| Formula | System | Theory | Remark | Average Hf polar off-centering along a [Å] | Polar displacement parallel to b averaged over hafnium sites [Å] | Average c-axis polar displacement of hafnium atoms [Å] | Ionic polarisation using formal charges [μC cm⁻²] |
|---|---|---|---|---|---|---|---|
| C-substituted perovskite SrHfO3 (1 C on Hf sites per 8 formula units) | zero-stress equilibrium, P1 structure, pseudocubic a ≤ b ≤ c | r2SCAN+rVV10 | not checked against measurements; includes local shifts around the defects | 0.036 | 0.028 | 0.052 | 24.3 |
| SrHfO3 in the perovskite structure with 1 H_i and 1 Hf-site In per 8 f.u. | lowest-energy configuration found, zero stress, space group P1, pseudocubic axes with a ≤ b ≤ c | r2SCAN+rVV10 | not checked against measurements; includes local shifts around the defects | 0.008 | 0.003 | 0.018 | 1.9 |